Computed values

Q: What does ωB97M-V//PBE0-D3(BJ) give for the gas-phase reaction AlEtCl2 → AlEtCl + Cl (remark: not checked against measurements)?
A: The bond strength as the dissociation enthalpy at T = 298 K is 503.1 kJ/mol, the Gibbs free energy of reaction at 298 K and 1 bar is 460 kJ/mol, the Gibbs free energy of reaction at 500 K and 1 bar is 431 kJ/mol and the Gibbs free energy of reaction at 700 K and 1 bar is 401 kJ/mol.

Task: estimate the ωB97M-V//PBE0-D3(BJ) result for the gas-phase reaction Zr(NMe2)3(OCH2CF3) → Zr(NMe2)3 + OCH2CF3 (remark: not checked against measurements).
Answer: bond strength as the dissociation enthalpy at T = 298 K 503.9 kJ/mol, Gibbs free energy of reaction at 298 K and 1 bar 449 kJ/mol, Gibbs free energy of reaction at 500 K and 1 bar 408 kJ/mol and Gibbs free energy of reaction at 700 K and 1 bar 367 kJ/mol

Q: What does r²SCAN-D4//PBE0-D3(BJ) give for the gas-phase reaction SiH3(dmae) → SiH3 + dmae (dmae: 2-dimethylaminoethoxo) (remark: not checked against measurements)?
A: The bond strength as the dissociation enthalpy at T = 298 K is 406.3 kJ/mol.

Task: estimate the ωB97M(2)//PBE0-D3(BJ) result for the gas-phase reaction B(nPr)Cl2 → BCl2 + nPr (remark: not checked against measurements).
Answer: bond strength as the dissociation enthalpy at T = 298 K 438.3 kJ/mol

Q: What does ωB97M-V//PBE0-D3(BJ) give for the gas-phase reaction PMe2(OMe) → PMe2 + OMe (remark: not checked against measurements)?
A: The bond strength as the dissociation enthalpy at T = 298 K is 352.3 kJ/mol, the Gibbs free energy of reaction at 298 K and 1 bar is 303 kJ/mol, the Gibbs free energy of reaction at 500 K and 1 bar is 269 kJ/mol and the Gibbs free energy of reaction at 700 K and 1 bar is 234 kJ/mol.

Task: estimate the PBE0-D3(BJ) result for the gas-phase reaction AlMe2(CH2tBu) → AlMe2 + CH2tBu (remark: not checked against measurements).
Answer: bond strength as the dissociation enthalpy at T = 298 K 314.0 kJ/mol and reaction entropy at a temperature of 298 K and a pressure of 1 bar 185 J/(mol K)

Q: What does ωB97M(2)//PBE0-D3(BJ) give for the gas-phase reaction V(iPr)4 → V(iPr)3 + iPr?
A: The bond strength as the dissociation enthalpy at T = 298 K is 206.2 kJ/mol.

Q: What does r²SCAN-D4//PBE0-D3(BJ) give for the gas-phase reaction Ga(allyl)3 → Ga(allyl)2 + allyl (remark: not checked against measurements)?
A: The bond strength as the dissociation enthalpy at T = 298 K is 205.8 kJ/mol.

Q: What does ωB97M(2)//PBE0-D3(BJ) give for the gas-phase reaction BH2(OiPr) → BH2 + OiPr (remark: not checked against measurements)?
A: The bond strength as the dissociation enthalpy at T = 298 K is 597.8 kJ/mol.

Task: estimate the CCSD(T)//PBE0-D3(BJ) result for the gas-phase reaction PCl2I → PCl2 + I.
Answer: bond strength as the dissociation enthalpy at T = 298 K 183.4 kJ/mol

Q: What does PBE0-D3(BJ) give for the gas-phase reaction Hf(SiCl3)Cl3 → HfCl3 + SiCl3 (remark: not checked against measurements)?
A: The bond strength as the dissociation enthalpy at T = 298 K is 257.3 kJ/mol and the reaction entropy at a temperature of 298 K and a pressure of 1 bar is 177 J/(mol K).

Task: estimate the r²SCAN-D4//PBE0-D3(BJ) result for the gas-phase reaction InH2(CF3) → InH2 + CF3 (remark: not checked against measurements).
Answer: bond strength as the dissociation enthalpy at T = 298 K 240.8 kJ/mol

Task: estimate the r²SCAN-D4//PBE0-D3(BJ) result for the gas-phase reaction SiMe3(Me-amd) → SiMe3 + Me-amd (Me-amd: N,N'-dimethylacetamidinato) (remark: not checked against measurements).
Answer: bond strength as the dissociation enthalpy at T = 298 K 363.1 kJ/mol

Task: estimate the ωB97M-V//PBE0-D3(BJ) result for the gas-phase reaction MnEt(CO)5 → MnEt(CO)4 + CO (remark: this method missed its lab check).
Answer: bond strength as the dissociation enthalpy at T = 298 K 84.0 kJ/mol, Gibbs free energy of reaction at 298 K and 1 bar 42 kJ/mol, Gibbs free energy of reaction at 500 K and 1 bar 11 kJ/mol and Gibbs free energy of reaction at 700 K and 1 bar -19 kJ/mol

Task: estimate the PBE0-D3(BJ) result for the gas-phase reaction SnCl4(AsH3) → SnCl4 + AsH3 (remark: not checked against measurements; a ligand is only loosely held).
Answer: bond strength as the dissociation enthalpy at T = 298 K 9.0 kJ/mol and reaction entropy at a temperature of 298 K and a pressure of 1 bar 106 J/(mol K)

Task: estimate the ωB97M(2)//PBE0-D3(BJ) result for the gas-phase reaction AsCl2Br → AsCl2 + Br.
Answer: bond strength as the dissociation enthalpy at T = 298 K 250.5 kJ/mol

Task: estimate the r²SCAN-D4//PBE0-D3(BJ) result for the gas-phase reaction SnCl4(NHMe2) → SnCl4 + HNMe2 (remark: not checked against measurements).
Answer: bond strength as the dissociation enthalpy at T = 298 K 83.3 kJ/mol

Q: What does CCSD(T)//PBE0-D3(BJ) give for the gas-phase reaction Ni(CO)3(NCMe) → Ni(CO)3 + MeCN (NCMe: acetonitrile)?
A: The bond strength as the dissociation enthalpy at T = 298 K is 74.6 kJ/mol.

Task: estimate the PBE0-D3(BJ) result for the gas-phase reaction Mg(iPr-fmd)2 → Mg(iPr-fmd) + iPr-fmd (iPr-fmd: N,N'-diisopropylformamidinato) (remark: not checked against measurements).
Answer: bond strength as the dissociation enthalpy at T = 298 K 427.0 kJ/mol and reaction entropy at a temperature of 298 K and a pressure of 1 bar 213 J/(mol K)

Task: estimate the r²SCAN-D4//PBE0-D3(BJ) result for the gas-phase reaction AuMe3(PMe3) → AuMe3 + PMe3 (remark: this method missed its lab check).
Answer: bond strength as the dissociation enthalpy at T = 298 K 178.9 kJ/mol

Q: What does ωB97M-V//PBE0-D3(BJ) give for the gas-phase reaction HfCl3(hmds) → HfCl3 + hmds (hmds: bis(trimethylsilyl)amido) (remark: not checked against measurements)?
A: The bond strength as the dissociation enthalpy at T = 298 K is 479.7 kJ/mol, the Gibbs free energy of reaction at 298 K and 1 bar is 416 kJ/mol, the Gibbs free energy of reaction at 500 K and 1 bar is 372 kJ/mol and the Gibbs free energy of reaction at 700 K and 1 bar is 329 kJ/mol.

Q: What does CCSD(T)//PBE0-D3(BJ) give for the gas-phase reaction InH3(OMe2) → InH3 + Me2O?
A: The bond strength as the dissociation enthalpy at T = 298 K is 59.0 kJ/mol.

Task: estimate the CCSD(T)//PBE0-D3(BJ) result for the gas-phase reaction NbPhF4 → NbF4 + Ph (remark: not checked against measurements).
Answer: bond strength as the dissociation enthalpy at T = 298 K 282.2 kJ/mol

Q: What does PBE0-D3(BJ) give for the gas-phase reaction TeH(nPr) → TeH + nPr (remark: spin-orbit coupling is treated only roughly)?
A: The bond strength as the dissociation enthalpy at T = 298 K is 211.5 kJ/mol and the reaction entropy at a temperature of 298 K and a pressure of 1 bar is 158 J/(mol K).

Task: estimate the PBE0-D3(BJ) result for the gas-phase reaction SnMeF3 → SnMeF2 + F.
Answer: bond strength as the dissociation enthalpy at T = 298 K 461.6 kJ/mol and reaction entropy at a temperature of 298 K and a pressure of 1 bar 148 J/(mol K)

Q: What does r²SCAN-D4//PBE0-D3(BJ) give for the gas-phase reaction Zr(NMe2)3(OAc) → Zr(NMe2)3 + OAc (remark: not checked against measurements; the functionals disagree widely)?
A: The bond strength as the dissociation enthalpy at T = 298 K is 505.4 kJ/mol.

Task: estimate the ωB97M(2)//PBE0-D3(BJ) result for the gas-phase reaction MoO2Et2 → MoO2Et + Et.
Answer: bond strength as the dissociation enthalpy at T = 298 K 266.3 kJ/mol

Task: estimate the ωB97M(2)//PBE0-D3(BJ) result for the gas-phase reaction Ir(iPr-amd)(cod) → Ir(cod) + iPr-amd (cod: 1,5-cyclooctadiene, iPr-amd: N,N'-diisopropylacetamidinato) (remark: not checked against measurements).
Answer: bond strength as the dissociation enthalpy at T = 298 K 496.8 kJ/mol

Q: What does ωB97M(2)//PBE0-D3(BJ) give for the gas-phase reaction Ti(MeCp)Cl3 → Ti(MeCp)Cl2 + Cl?
A: The bond strength as the dissociation enthalpy at T = 298 K is 363.6 kJ/mol.

Q: What does PBE0-D3(BJ) give for the gas-phase reaction HfEt(NMe2)3 → Hf(NMe2)3 + Et (remark: not checked against measurements)?
A: The bond strength as the dissociation enthalpy at T = 298 K is 295.8 kJ/mol and the reaction entropy at a temperature of 298 K and a pressure of 1 bar is 181 J/(mol K).

Task: estimate the CCSD(T)//PBE0-D3(BJ) result for the gas-phase reaction ZnH(OEt) → Zn(OEt) + H.
Answer: bond strength as the dissociation enthalpy at T = 298 K 347.2 kJ/mol

Task: estimate the r²SCAN-D4//PBE0-D3(BJ) result for the gas-phase reaction SiF(OH)3 → Si(OH)3 + F.
Answer: bond strength as the dissociation enthalpy at T = 298 K 665.0 kJ/mol